IrCoSi2 (P21), (100) surface plane, 13.7 Å thick film; DFT-PBEsol; surface energy: 2.5 J/m2
C49 TiSi2 (Cmcm), (100) surface, 5.3 Å film; optB88-vdW (remark: doubtful: it includes the strain energy of another functional's geometry); surface energy: 2.1 J/m2
Al2NP (P3m1), (11-20) surface plane, 3.5 Å thick film; DFT (LDA) (remark: doubtful: it includes the strain energy of another functional's geometry); surface energy: 0.7 J/m2
LiFeAs (lithium iron arsenide) (P4/nmm), (100) surface plane, 9.3 Å thick film; DFT (LDA) (remark: doubtful: it includes the strain energy of another functional's geometry); surface energy: 1.7 J/m2
L12 Fe3Pt (Pm-3m), (111) surface plane, 8.6 Å thick film; DFT-PBE; surface energy: 1.9 J/m2
CsCl-type ruthenium aluminide, (110) surface plane, 8.4 Å thick film; PET-OMat-S (machine-learned potential); surface energy: 2.1 J/m2
rock salt scandium nitride (Fm-3m), (110) surface plane, 4.7 Å thick film; PET-OMAD-S (machine-learned potential); surface energy: 3.2 J/m2
GaAl2As3 (Imm2), (010) surface plane, 12.1 Å thick film; DFT-PBE (remark: doubtful: it includes the strain energy of another functional's geometry); surface energy: 0.7 J/m2